DFT results

When Si4GeC2Sn (Pm) is calculated with PBEsol (remark: doubtful: the cell and its end members may not have kept one structure), the enthalpy of mixing ΔH$_{mix}$ from the Pm end members Si$_{4}$Ge$_{3}$Sn and Si$_{4}$C$_{3}$Sn is -29.60 meV atom⁻¹.
When Si4Ge2CSn (Pm) is calculated with GFN1-xTB (tight binding) (remark: doubtful: the cell and its end members may not have kept one structure), the enthalpy of mixing ΔH$_{mix}$ from the Pm end members Si$_{4}$Ge$_{3}$Sn and Si$_{4}$C$_{3}$Sn is 71.64 meV atom⁻¹.